According to HSE06, a vacancy on the silicon sublattice in zincblende SiGe in F-43m, no. 216 (an ordered alloy, charge -2, spin 1, about C3v symmetry, nucleus: Ge with 3 Si at 2.41 to 2.44 Å, with the most spin, mean of 3 alike) (remark: the ground state is unsure; the isotropic part lacks core polarization) has a smallest-magnitude principal value of the ⁷³Ge hyperfine tensor of -105 MHz, a ⁷³Ge principal hyperfine coupling constant of intermediate magnitude of -105 MHz and a ⁷³Ge A-tensor eigenvalue of largest magnitude of -124 MHz.

According to HSE06, a boron dopant on a germanium site in alpha-quartz GeO₂ in P3₁21, no. 152 (charge 0, spin 1/2, about C1 symmetry, nucleus: Ge with 4 O at 1.74 Å, 4.43 Å from the atom with the most spin) (remark: the isotropic part lacks core polarization) has a smallest-magnitude principal value of the ⁷³Ge hyperfine tensor of 0.76 MHz, a ⁷³Ge principal hyperfine coupling constant of intermediate magnitude of 0.79 MHz and a ⁷³Ge A-tensor eigenvalue of largest magnitude of 0.81 MHz.

At the HSE06 level, a lattice vacancy neighboring a lattice vacancy in diamond-cubic Ge in Fd-3m, no. 227 (at the measured lattice, charge -1, spin 1/2, about Cs symmetry, nucleus: Ge with 4 Ge at 2.45 to 2.50 Å, 4.48 Å from the atom with the most spin, mean of 2 alike) (remark: this charge is never the stable one; may be spin-contaminated; the isotropic part lacks core polarization) shows a smallest-magnitude principal value of the ⁷³Ge hyperfine tensor of -9.65 MHz, a ⁷³Ge principal hyperfine coupling constant of intermediate magnitude of -10.3 MHz and a ⁷³Ge A-tensor eigenvalue of largest magnitude of -16.7 MHz.